Crystal  System  Functional  Remark  +2/0 CTL referenced to the 4H-SiC VBM [eV]  0/-1 CTL referenced to the 4H-SiC VBM [eV]
interstitial C near the interface of SiO2 on the polar faces of 4H-SiC  2.2 Å into the amorphous SiO2 from interface 2, the C face, (000-1), of 4H-SiC against SiO2, bonded to 2 O + 1 Si at charge +2, bonded to 1 O + 2 Si at charge -2  HISS  one site in one model; includes a wider rearrangement of the stack; the same calculation in HSE06 missed its lab check  1.01  3.27